Simulation summary

NbHfC in P3m1
functional: r²SCAN
ΔHf: -0.67 eV/atom

NiAs-type CrS, lattice parameters set to NbS values
functional: BLYP
frequency of the lowest Γ-point optical mode (negative values denote imaginary frequencies): 92.94 1/cm

inverse Heusler Mn2RuSn in F-43m
functional: GGA-PBEsol
remark: doubtful: the cells may be in different spin or electronic states, so their differences needn't come from the stated change
D(E) averaged from about 0.2 eV below to about 0.2 eV above EF: 1.710 states/eV per atom

ordered Mg0.2Zn0.8S0.2Se0.8 in R3m, at 3 GPa
functional: HLE16
computed lowest direct bandgap: 2.984 eV

CdPtSn2O6 in Cmmm, under uniaxial strain of +1.5% in the [001] direction, other dimensions fixed
functional: TM
computed Eg: 0.00 eV

ordered Hf0.5Zr0.5SeTe in P-3m1
functional: rVV10
frequency of the lowest Γ-point optical mode (negative values denote imaginary frequencies): 22.08 1/cm

LiNiO2 in P21/c
functional: PET-OMat-S (machine-learned potential)
Debye temperature from elastic constants: 637.4 K

ClF in P21/c
functional: r2SCAN+D3(BJ)
remark: doubtful
unit cell dimension a: 6.222 Å
c: 6.476 Å